Calculated properties

Q: What does r²SCAN give for Si at a substitutional site in C (carbon) [Fd-3m] (charge-neutral)?
A: The on-site IFC of Si (isotropic) is 52.1 eV/Å².

Q: What does LAK on r²SCAN geometries give for an In atom (bonded to 5 O and 1 H; to 5 O without the defect; 1.92 Å from the defect) at interstitial H (charge -1; as H on metal; nearest metals Zn at 1.6 Å, In at 1.9 Å, In at 2.4 Å, In at 3.1 Å and In at 3.2 Å) in amorphous In-Ga-Zn oxide (In:Ga:Zn = 4:2:3) (remark: such values missed their lab check, which had only other elements; a learned potential made the glass; usually not the lowest form at this charge; includes a lasting rearrangement of the glass)?
A: The ¹¹⁵In NMR quadrupolar coupling parameter C_Q is -58 MHz.

Task: estimate the LDA result for polar orthorhombic (Pca21) Hf0.5Zr0.5O2 with Yb on 12.5% of the cation sites and compensating vacancies on 3.12% of the O sites (stress-free, one quasi-random Hf14Zr14Yb4O62 cell) (remark: not checked against measurements).
Answer: Hill average of the bulk modulus, K_H 225 GPa and Hill shear modulus, G_H 91 GPa

Task: estimate the PBEsol ΔSCF on r²SCAN+rVV10 geometries result for a surface Ru atom (bonded to 6 Al and 4 Ru, and to O of the adsorbate; 0.1 Å above the adsorbate-free surface's top heavy atom; one of 4 alike) beside intact adsorbed RuO4 on bare (110) face of RuAl (1.00 nm⁻² coverage) (remark: its lab check passed, but had no case like this; partly dissociated, with a bond stretched by over 18%; at best metastable, as a reacted form is lower).
Answer: Ru 3d5/2 core-level shift with respect to the substrate line 0.26 eV

Q: What does HSE06 ΔSCF on r²SCAN geometries give for an O atom (neighbours Ga at 1.85 Å (which has 4 O), Zn at 1.95 Å (4 O), In at 2.01 Å (5 O)) in low-density amorphous InGaZnO4 (5.24 g/cm³) (no defects, quench #6) (remark: not checked against measurements; a learned potential made the glass)?
A: The XPS chemical shift ΔE_b of the O 1s level relative to its mean in the defect-free film is -0.52 eV.

Q: What does ωB97M-V//ωB97X-D3(BJ) give for the gas-phase dissociative electron attachment e⁻ + SnH(OMe)3 → SnH(OMe)2⁻ + OCH3 (remark: not checked against measurements)?
A: The 0 K thermochemical limit for the reaction is 0.63 eV.

Q: What does r²SCAN+rVV10 on rescaled rev-vdW-DF2 geometries give for Al in place of one Si atom 0.4 Å below the Sc-terminated ScSi(010) surface (axes c < a < b) (remark: the same calculation in rev-vdW-DF2 missed its lab check on pure metals; run without spin, though it may be magnetic)?
A: The E_f(Al_Si) with respect to solid Al and Si is 0.63 eV.

Task: estimate the r²SCAN ΔSCF on r²SCAN+rVV10 geometries result for an O atom (bonded to C, and to 2 Cu of the surface) of intact adsorbed HCHO on clean Cu(111) surface (1.14 nm⁻² coverage) (remark: not checked against measurements).
Answer: O 1s core-electron binding energy shift (ΔCEBE) relative to O bound to C in an isolated HCHO molecule once the adsorbate-free substrate's work function is added -4.24 eV, O 1s XPS shift due to initial-state effects, relative to C-bound O in HCHO vapor, after adding the work function of the surface without adsorbate 0.88 eV and O 1s BE shift due to final-state effects, referenced to O bound to C in HCHO vapor (WF of the adsorbate-free surface added to the BE) -5.12 eV

Q: What does PBEsol give for K2SrIn7 [Cmcm] (relaxed using the r2SCAN functional, a the shortest axis and c the longest)?
A: The G/A (ballistic) across (001) is 0.159 ×10¹⁵ S/m², the G/A (ballistic) across (100) is 0.220 ×10¹⁵ S/m², the G/A (ballistic) across (010) is 0.176 ×10¹⁵ S/m², the G/A (ballistic) across (110) is 0.214 ×10¹⁵ S/m², the G/A (ballistic) across (101) is 0.219 ×10¹⁵ S/m² and the G/A (ballistic) across (011) is 0.181 ×10¹⁵ S/m².

Task: estimate the PBE0-D3(BJ)//ωB97X-D3(BJ) result for the gas-phase ion-pair formation e⁻ + MgMe2 → MgMe⁺ + CH3⁻ + e⁻ (remark: not checked against measurements).
Answer: 0 K thermochemical limit for the reaction 9.33 eV

Q: What does LDA give for polar orthorhombic (Pca21) ZrO2 with La on 6.25% of the cation sites and H on 3.12% of the anion sites (zero stress, single Zr30La2O62H2 SQS, single domain, axis 1 ∥ long axis, axis 3 ∥ P (fluorite reference)) (remark: not checked against measurements)?
A: The piezoelectric strain constant d33 is -3.9 pm/V, the piezoelectric strain constant d31 is -0.8 pm/V, the piezoelectric strain constant d32 is -2.7 pm/V, the piezoelectric strain constant d15 is -2.0 pm/V, the piezoelectric strain constant d24 is 8.1 pm/V and the effective d33,f of a film clamped by its substrate, along c is -5.14 pm/V.

Q: What does r²SCAN with HSE06 band edges give for Pt in an interstitial position in A-lanthanum oxide (remark: a lower state may be missing; spin-orbit coupling matters here, and is left out; less sure for a partly filled d or f shell; r2SCAN misplaces the host's 4f levels; an unsure finite-size correction; the host's gap may be too narrow)?
A: The (4+/2+) level relative to the valence band maximum is 1.64 eV and the (4+/2+) level's depth below the conduction band minimum is 3.65 eV.